- rhombohedral Ge₄S₇Te (R3m, no. 160): HSE06 hybrid DFT enthalpy of formation -0.1 eV per atom
- CaEu5Zn4Ga2 (I4/mmm): GGA-PBEsol enthalpy of formation -0.4 eV per atom